{"compound": "S1 Sn2 Te1", "space_group": "P4/mmm", "method": "rev-vdW-DF2", "formation energy [eV per atom]": -0.35}
{"compound": "C₄H₆AuF₆N₂P", "space_group": "Pa3̄", "system": "+2% uniaxial deformation along [110], cell otherwise fixed", "method": "r2SCAN+D3(BJ)", "remark": "doubtful: the cells may differ in a second way, such as a distortion that only some of them made, so their differences needn't come from the stated change", "electron band mass [mₑ]": 2.48}